First-principles data

crystal	case	method	result
the first transition state in the aqueous cleavage of the Si-O bond of Si(OH)3-OHf(OH)3 (a cluster model of a silicate of Hf) by water (helped by H3PO4)	3 further explicit waters, etchant at 1 mol/L, associative path; at this point: Si-O forms and H transfer	B3LYP-D4/C-PCM	Si–O distance to the leaving group 1.661 angstrom; magnitude of the unstable-mode frequency 496 1/cm; length of the forming Si–O bond 1.860 angstrom; ∠(incoming group···central atom–leaving group) 89 °
the intermediate in the aqueous cleavage of the Si-O bond of Si(OH)3-OSiH3 (a cluster model of SiO2) by acid hydrolysis with H3O⁺	3 further explicit waters, etchant at 1 mol/L, associative path; at this point: adduct	B3LYP-D4/C-PCM	Si–O distance to the leaving group 1.868 angstrom
the second transition state in the aqueous cleavage of the Si-O bond of Si(OSi(OH)3)2(OH)-OSi(OH)3 (a cluster model of SiO2) by water	3 further explicit waters, in pure water, associative path; at this point: Si-O breaks and H transfer	B3LYP-D4/C-PCM	Si–O distance to the leaving group 1.927 angstrom; magnitude of the unstable-mode frequency 650 1/cm
first intermediate in the aqueous cleavage of the Si-O bond of Si(NHSiH3)(OSiH3)(OH)-OSiH3 (a cluster model of silicon oxynitride) by H3PO4	3 further explicit waters, etchant at 1 mol/L, associative path; at this point: adduct	B3LYP-D4/C-PCM	Si–O distance to the leaving group 1.655 angstrom